At the VASP (PBEsol with hybrid band edges) level, Si:Ga (N_Ga = 10^19.3 cm⁻³, T_growth = 1200 °C) shows a log₁₀(p/cm⁻³) of 19.30, a base-10 logarithm of the compensating charge per cubic centimeter of 14.18 and a supersaturation expressed as a chemical potential difference of -0.372 eV.

According to our DFT code (PBEsol), MoS2: monolayer MoS2 with 2 C and 2 H added, and 2 S removed, structure 4b894f has an E − E_start of -0.26 eV.

At the VASP (r2SCAN) level, GaP (dopant: Mg, dopant density: 1×10¹⁵/cm³, applied strain: +0.43%) shows a binding energy of 46.3 meV, a r_rms of 2.44 nm and a carrier freezeout temperature (Tfo) of 82.6 K.

According to VASP (PBEsol), zinc-doped GaAs with a dopant concentration of 10^17.44 cm⁻³, annealed at 600 °C after growth at 600 °C, an anion share of 0.4 and a hydrogen partial pressure of 10^−4 bar (remark: an upper limit) has a base-10 logarithm of the compensating charge per cubic centimeter of 12.

According to a fit to the RPA's screening (on r2SCAN's bands), Sr2Bi2S5 in P-3m1, No. 164 has a range-separation parameter of 1.21 Å⁻¹.

According to HSE06+D3, TlInSe2 in I4/mcm, No. 140 has an E_form of -0.62 eV/atom.

At the PBE barriers and bonds in kinetic Monte Carlo level, Au deposited on strained Pd(100) (ε = +2%) at 330 K with a flux of 0.03 ML/s shows a decimal logarithm of the island density per square centimetre of 12.70 and an exposed seed fraction at a nominal coverage of 1 ML of 2.69 %.

According to rev-vdW-DF2, Cs2HgF4 in I4/mmm has an E_form of -2.30 eV/atom.

According to r2SCAN+rVV10, Fe2PdSb2Te4 in P21/c, No. 14 has a maximum local moment m_max of 2.14 μ_B, a Js of 0.00 T, an abs(P(EF)) of 0.0 % and an energetic preference for ferromagnetism over the lowest-lying alternative ordering of -31 meV per magnetic atom.

At the r2SCAN+rVV10 level, CrGeTe2 in P4/mmm, No. 123 shows a magnetic moment of 1.00 μB/atom.

According to r²SCAN, SrHF in P42/mmc, No. 131 has a calculated density of 3.65 g/cc, a decomposition energy (negative if stable) of 17 meV atom⁻¹ and a cohesive energy per atom of 4.10 eV/atom.

At the evGW0 level, brucite (Mg(OH)2) shows a theoretical band gap of 8.69 eV.

According to r2SCANh, Bi2MgO6 in P42/mnm has a theoretical band gap of 0.97 eV. When it is measured, the optical gap is 1.8 eV (diffuse reflectance).

At the GGA-PBEsol level, 1 µm of Al3InP4, doped to 3e16 cm⁻³ shows an energy relative to the phase-separated binaries of 8.6 meV atom⁻¹.

At the r²SCAN level, RhTaO4 in I41md, No. 109 shows a magnetic moment of 0.00 μB/atom.

At the r²SCAN level, Ni4ZnB4 in Pmmn, No. 59 shows an E_form of -0.20 eV/atom.

According to GGA-PBEsol, KVO2(OH)2 in P212121, No. 19 (compare: mixture) has a PBEsol equilibrium volume of 13.23 Å3/atom and an energy of formation ΔEf (GGA-PBEsol) of -1.887 eV/atom.

According to r²SCAN, Pt6Sn2P in I4/mmm has an E_form of -0.41 eV/atom.

According to our DFT code (r2SCAN), WSe2 with 30% WS2, doped with 10^20.7 cm⁻³ Nb, grown at 950 °C with anion share 0.7 (remark: an upper limit) has a base-10 logarithm of the compensating charge per cubic centimeter of 12.

According to DD-r2SCANH with spin-orbit coupling, LiSr4B3N6 in Im-3m, No. 229 has a minimum direct energy gap less the fundamental gap with the dielectric-dependent hybrid DD-r²SCANH of 0.98 eV.

According to r²SCAN, Ni3Al2Si in P212121, No. 19 has a magnetic moment of 0.00 μB/atom.

According to VASP (PBEsol with hybrid band edges), GaP incorporating 20% GaAs and 10^19.2 mercury atoms per cm³, grown at 900 °C with anion share 0 under a hydrogen pressure of 10^−1.5 bar and subsequently heat-treated at 375 °C has a log₁₀(p/cm⁻³) of 18.39, a base-10 logarithm of the compensating charge per cubic centimeter of 18.43 and a supersaturation expressed as a chemical potential difference of 1.10 eV.

According to r²SCAN, Ba2ScInO5 in Pmc21, No. 26 has a calculated density of 5.94 g/cc, a decomposition energy (negative if stable) of 15 meV atom⁻¹ and a cohesive energy per atom of 5.61 eV/atom.

According to GGA-PBEsol, Cu3Si in Pmmn, No. 59 has a magnetic moment of 0.00 μB/atom.

According to r²SCAN, Li2MgTi2N4 in P-4m2, No. 115 has a magnetic moment of 0.00 μB/atom.

At the r²SCAN level, Hf2Sn2N in P-3m1, No. 164 shows a magnetic moment of 0.00 μB/atom.

According to DD-r2SCANH with spin-orbit coupling, ZnSO4 in Cmcm, No. 63 has a minimum direct energy gap less the fundamental gap with the dielectric-dependent hybrid DD-r²SCANH of 0.47 eV.

According to band alignment (HSE06, as a correction to r2SCAN+rVV10), the Zn2P2SeS5 (001) surface in P-1, No. 2 has a HSE06 driving force for photocatalytic H₂ evolution at pH 7 of 0.63 eV, a HSE06 driving force for water oxidation at pH 7 of 1.21 eV and a lower of the HER and OER driving forces at pH 7 for the most stable facet (HSE06) of 0.63 eV.

According to GGA-PBE, the LaIrSn (11-21) surface in P-62m, No. 189 has a surface formation energy of 0.95 J/m².

According to our DFT code (PBEsol), AlN: AlN with 1 C, 2 Sc and 1 H added, and 2 Al and 1 N removed, in charge state +1, structure 0d0e43 has an E − E_start of -0.89 eV.

According to r²SCAN, MgHg2CdS4 in P-4m2, No. 115 has an E_form of -0.71 eV/atom.

At the r²SCAN level, Zr4Cu7Al4 in I-42m, No. 121 shows a calculated density of 6.55 g/cc, a decomposition energy (negative if stable) of 27 meV atom⁻¹, a cohesive energy per atom of 4.68 eV/atom and a density of states at the Fermi energy of 0.33 per eV per atom.